Simulation summary

ωB97M-V/SMD//B3LYP-D4 with no outer waters predicts that the aqueous species Ru(C$_{2}$H$_{8}$N$_{2}$)$_{3}$³⁺ (octahedral, doublet, ligand bound by 6 amine N; ligand, in any protonation state: ethylenediamine) has an IAO partial charge of Ru of 1.17 e, a mean intrinsic atomic orbital charge per ethylenediamine ligand of 0.61 e, a most positive H atomic charge (IAO) of 0.347 e and a spin population ρ$_{s}$(Ru) of 1.03.